First-principles data

With r2SCAN+rVV10, we obtain for the reaction GeH4(g) → GeH3* + H* (dissociative adsorption; GeH3 goes to the In atom and H to the As atom) at two bonded surface atoms (bare In and bare As) on clean InAs(110) (1.57 nm² cell) a q_B(reacting As, TS) of -0.61 e, a q_B(reacting In, TS) of 0.76 e, a q_B(reacting Ge, TS) of 0.88 e and a q_B(reacting H, TS) of -0.16 e.